1. short-circuited TiN(111)/Hf0.5Zr0.5O2(001)/TiN(111) capacitor with a polar Pca2_1 film and N-terminated electrodes, 8 cation planes thick, ordered alloy, rock-salt TiN strained to fit the film, abrupt single-domain model, polarization counted from cubic fluorite, with 1/2 O added and 1/2 H added for each outermost cation at its top interface, polarized away from the top interface: PBEsol on r2SCAN+rVV10 geometries (remark: the same calculation in HSE06 missed its lab check; an electrode reconstructed) electron barrier (interface that the polarization points away from) 2.93 eV, electron barrier (interface that the polarization points toward) 3.96 eV, hole barrier (interface that the polarization points away from) 1.16 eV, hole barrier (interface that the polarization points toward) 0.14 eV
2. ferroelectric orthorhombic (Pca2_1) Hf0.5Zr0.5O2(001) sandwiched between RuAl(110) electrodes under short-circuit conditions, 8 cation planes thick, ordered alloy, CsCl-type RuAl strained to fit the film, abrupt single-domain model, polarization counted from cubic fluorite, with 1 O added for each outermost cation at its top interface, polarized toward the top interface: RPBE on r2SCAN+rVV10 geometries (remark: the same calculation in HSE06 missed its lab check) electron barrier (interface that the polarization points away from) 1.43 eV, electron barrier (interface that the polarization points toward) 1.38 eV, hole barrier (interface that the polarization points away from) 2.72 eV, hole barrier (interface that the polarization points toward) 2.77 eV